Calculated properties

Q: What does r2SCAN on PBEsol geometries give for a-Ru₇₂Al₁₈O₁₀ (quenched from the melt) (remark: its elements have begun to separate, so it may depend on the cell's size; a learned potential made the glass)?
A: The density of states at the Fermi level is 0.77 states/(eV atom).

Task: estimate the DD-r2SCAN result for the point defect Fe_Sn in rutile SnO₂ in P4₂/mnm (ground-state structure at each charge state q) (remark: not checked against measurements).
Answer: relaxation volume (charge 0) -5.0 Å³

Task: estimate the r2SCAN molecular dynamics result for the recoil ejection of Pd from the surface of bare Pd(111) slab (single trajectory, 5.729 eV recoil of the topmost Pd atom along the outward surface normal, 9 Pd–Pd bonds to the substrate, cell area 0.79 nm², T = 0 K).
Answer: gain in potential energy (at 16.53 fs) 0.40 eV, gain in potential energy (at 34.39 fs) 1.09 eV, gain in potential energy (at 50.47 fs) 1.80 eV, gain in potential energy (at 72.13 fs) 2.76 eV, gain in potential energy (at 97.93 fs) 3.70 eV and gain in potential energy (at 124.03 fs) 4.34 eV

Q: What does LAK on r2SCAN geometries give for a Zn atom (bonded to 4 O; 2.49 Å from the defect) at interstitial H (charge -1; as a hydroxyl; nearest metals In at 2.5 Å, Zn at 2.5 Å, In at 2.6 Å, In at 2.7 Å and In at 3.0 Å) in amorphous In-Zn mixed oxide with a molar In-to-Zn ratio of 2:1 (remark: such values missed their lab check; a learned potential made the glass; it may ionize in a larger cell; metals trap two of the electrons, and in HSE06 such forms are almost never as stable as charge +1)?
A: The quadrupole coupling C_Q of ⁶⁷Zn is 14.8 MHz.

Task: estimate the PBEsol at r2SCAN's lattice result for the (N_O + B_Si) complex in sinoite (Si₂N₂O) (charge +2, C1 symmetry, local vibrational mode: the 2nd highest of 2) (remark: its lab check passed, but had no case like this; the ground state's spin is unsure).
Answer: harmonic wavenumber 1379 cm-1

Q: What does DD-PBE0 on HSE06 geometries give for the point defect Os_Al in alpha-Al₂O₃ in R-3c (charge +1, spin 1, about C1 symmetry, nucleus: O with 3 Al at 1.88 to 2.07 Å and 1 Os at 2.00 Å, 2.0 Å from the atom with the most spin) (remark: not fully relaxed)?
A: The isotropic ¹⁷O hyperfine coupling a is -3.18 MHz, the axial ¹⁷O hyperfine coupling b (A∥ = a + 2b) is -4.21 MHz, the quadrupole coupling eQVzz/h of ¹⁷O is -3.24 MHz and the net spin on the atom (in its Voronoi cell) is 0.048 electrons.

Task: estimate the GGA-PBEsol result for the band of the Si-O stretch of OH bonded to Si (mixed with the bend of OH bonded to Si; motion of the slab's own bonds; the lower in wavenumber of 2 such; 3 modes per cell) at the reacting site before the step O-SiMe3* + [AlMe2(OiPr)]2 → O-Al2Me3(OiPr)2* + SiMe4 (earlier: SiMe3(NMe2) binds at O-H and loses NMe2 as HNMe2) on α-cristobalite SiO2(101) with 4.9 single silanols per nm² (1.6 nm² cell) (remark: not checked against measurements).
Answer: infrared intensity (per cell, field normal to the surface) 340 km/mol

Q: What does HSE06 on r2SCAN+rVV10 geometries give for wz-ZnO:Li,Al with 16.7% Li and 16.7% Al as percentages of all cation sites (cell and ions relaxed to zero stress, single Zn₃₂Li₈Al₈O₄₈ SQS cell) (remark: this method missed its lab check)?
A: The calculated band gap (counting any defect levels) is 2.6 eV.